formula & space group & case & functional & calculated bandgap energy [eV] \\
\hline
AlAgLi₂ & F-43m, No. 216 & (110) surface plane, 8.8 Å film & PBE & 0.00 \\